crystal	symmetry	case	theory	remark	result
monoclinic hafnia	P21/c, monoclinic	Ta-on-Hf substitution complexed with a Mg-on-Hf substitution, q = -1	r2SCAN	such values missed their lab check	initial-state O 1s BE shift vs. pristine bulk (one atom at 3.1 Å from the defect center, lower-valued of 2 distinct environments there) -0.61 eV; initial-state O 1s core-level binding energy shift relative to the pristine crystal for an atom 3.1 Å from the defect center (higher value of 2 inequivalent site types at that distance) -0.05 eV; initial-state O 1s BE shift vs. pristine bulk (one atom, 3.3 Å from defect center) 0.01 eV; initial-state O 1s BE shift vs. pristine bulk (one atom, 3.4 Å from defect center) -0.67 eV; initial-state O 1s BE shift vs. pristine bulk (one atom, 3.8 Å from defect center) 0.01 eV; initial-state O 1s BE shift vs. pristine bulk (one atom, 4.0 Å from defect center) -0.73 eV
rhombohedral LAO	R-3c, rhombohedral	Sr-on-La substitution complexed with a Mg-on-Al substitution, q = 0	r2SCAN	such values missed their lab check	initial-state O 1s BE shift vs. pristine bulk (one atom, 4.2 Å from defect center) -0.12 eV; initial-state O 1s BE shift vs. pristine bulk (one atom, 4.3 Å from defect center) -0.03 eV; initial-state O 1s BE shift vs. pristine bulk (one atom, 5.0 Å from defect center) 0.31 eV
monoclinic ZrO2	P21/c	Ge on Zr's site next to Si on Zr's site, charge -2	r2SCAN	such values missed their lab check	initial-state O 1s BE shift vs. pristine bulk (one atom, 4.4 Å from defect center) -0.49 eV
α-quartz silica	-	Zr-on-Si substitution complexed with a Mg-on-Si substitution, q = -2	r2SCAN	such values missed their lab check	initial-state O 1s BE shift vs. pristine bulk (one atom, 3.3 Å from defect center) -2.18 eV; initial-state Si 2p BE shift vs. pristine bulk (one atom, 3.4 Å from defect center) -2.39 eV; initial-state Si 2p BE shift vs. pristine bulk (one atom, 3.7 Å from defect center) -1.74 eV; initial-state Si 2p BE shift vs. pristine bulk (one atom, 3.8 Å from defect center) -2.42 eV; initial-state Si 2p BE shift vs. pristine bulk (one atom, 3.9 Å from defect center) -2.50 eV; initial-state Si 2p BE shift vs. pristine bulk (one atom, 4.1 Å from defect center) -1.68 eV
hexagonal lanthana	P-3m1, trigonal	H at an interstitial site complexed with a Ge-on-La substitution, q = +2	r2SCAN	such values missed their lab check	initial-state O 1s BE shift vs. pristine bulk (one atom, 1.4 Å from defect center) 1.28 eV; initial-state O 1s BE shift vs. pristine bulk (one atom, 1.7 Å from defect center) 1.19 eV; initial-state O 1s BE shift vs. pristine bulk (one atom, 2.2 Å from defect center) 1.57 eV; initial-state O 1s BE shift vs. pristine bulk (one atom, 2.7 Å from defect center) 1.23 eV; initial-state O 1s BE shift vs. pristine bulk (one atom, 2.8 Å from defect center) 1.13 eV; initial-state O 1s BE shift vs. pristine bulk (one atom, 3.5 Å from defect center) -0.17 eV
ordered Hf0.5Zr0.5O2	Pc, monoclinic	Y-on-Zr substitution complexed with a C-on-O substitution, polar orthorhombic, layer-by-layer Hf/Zr ordering on (001), defect charge +1, O site (nearest neighbors: 2 Zr at 2.04–2.16 Å, 1 Hf at 2.13 Å)	r2SCAN	such values missed their lab check	initial-state O 1s BE shift vs. pristine bulk (one atom, 4.4 Å from defect center) 0.36 eV; initial-state O 1s BE shift vs. pristine bulk (one atom, 4.9 Å from defect center) 0.46 eV
rutile (titanium dioxide)	-	Ni-on-Ti substitution, q = 0	r2SCAN	such values missed their lab check; metastable, as the same atoms form a lower defect; the ground state's spin is unsure	initial-state contribution to the O 1s XPS binding-energy shift from the pristine crystal, averaged over 6 atoms 1.9 Å from the defect centre 0.35 eV; initial-state contribution to the O 1s XPS binding-energy shift from the pristine crystal, averaged over 4 atoms 3.5 Å from the defect centre -0.02 eV; initial-state contribution to the O 1s XPS binding-energy shift from the pristine crystal, averaged over 2 atoms 5.4 Å from the defect centre -0.04 eV